Calculated properties

Mn5Sr5O13(120) in P4/m
functional: r2SCAN+rVV10
surface energy: 1.42 J/m²

SnRhY(20-21) in P-62m
functional: DFT (r2SCAN)
surface energy: 1.29 J/m²

Dy2PbTe4 in P2/m
functional: r2SCAN+rVV10
bulk modulus: 38 GPa

YInB2O6 in R-3
functional: DD-r2SCANH with spin-orbit coupling
calculated band gap: 7.49 eV

La2Bi4O9 in P21/c
functional: r2SCAN, of the electrons alone, at long wavelengths
refractive index: 2.218
birefringence: 0.084

SmIO5 in C2/c
functional: DFT (r2SCAN)
remark: 4f moments left out
net moment: 0.00 μB per atom

ZrAl4O8 in C2/m
functional: hybrid DFT (HSE06)
net moment: 0.00 μB per atom

In2Ni2La in C2/m
functional: DFT (r2SCAN)
net moment: 0.00 μB per atom

Zr18B36C in Cmmm, spin polarisation off
functional: DFT (r2SCAN)
volume: 10.3 Å³ per atom

BaSb2O6 in P-31m
functional: a search for hops corrected in HSE06 (with a learned potential, which alone relaxed some or all structures)
migration barrier for interstitial Cu along the easiest path, by HSE06: 0.501 eV

Sc4Zr3O12 in P-1
functional: r2SCAN+rVV10
energy of formation: -3.84 eV per atom

Hf2Ba3O7 in I4/mmm
functional: r2SCAN+rVV10
density: 7.78 g/cm³
energy above competing phases: -1 meV/atom
cohesive energy: 6.93 eV/atom

Zr2Rh5Al in Pbam
functional: DFT (r2SCAN)
bulk modulus: 211 GPa

CdMg2Ca6 in P-62m
functional: r2SCAN+rVV10
shear modulus: 9 GPa
Young's modulus: 25 GPa

YGe3 in Cmcm
functional: DFT (PBEsol)
energy of formation: -0.54 eV per atom

AlTi2Zr in Amm2
functional: DFT (r2SCAN)
volume: 18.2 Å³ per atom

AgOsGd2 in Fm-3m
functional: DFT (r2SCAN)
net moment: 3.62 μB per atom

Bi3Tb4Te(001) in I4/mmm
functional: DFT (r2SCAN)
remark: on the TbBi side of (001), O next to Tb, H to Bi and Tb
barrier to splitting adsorbed H2O in r2SCAN: 1.04 eV
barrier to splitting gaseous H2O in r2SCAN: 0.15 eV
energy of H2O's fragments side by side in r2SCAN: -0.41 eV
transition-state energy for splitting H2O in r2SCAN: 0.15 eV

In2K3Te4 in P1
functional: r2SCANh
volume: 41.5 Å³ per atom

Ag4MgSc3 in R-3m
functional: DFT (r2SCAN)
bulk modulus: 84 GPa

InFe7N2 in Fm-3m, P_i defect
functional: DFT (r2SCAN)
remark: with the framework broken
binding energy of one added P atom: -2.07 eV

Nb3V5 in Cmmm
functional: DFT (r2SCAN)
density: 7.31 g/cm³
energy above competing phases: 86 meV/atom
cohesive energy: 5.30 eV/atom
states at Fermi level: 1.22 per eV per atom

TaSiAs(001) in P4/nmm
functional: DFT (r2SCAN)
adsorption energy of whole CO2 in r2SCAN: -0.10 eV

Ca3TiO5 in I4/mcm, (100) surface
functional: r2SCAN+rVV10
remark: a learned potential puts a cut that couldn't be used 0.10 J/m² lower; the crystal distorts in a learned potential
semilocal electron affinity: -0.82 eV
semilocal ionisation energy: 2.51 eV